Calculated properties

PET-OMat-S (machine-learned potential) run on Fe7Pb (space group I4/mmm) finished: min. optical phonon freq. at Γ (imag. as negative) = 102.7 cm⁻¹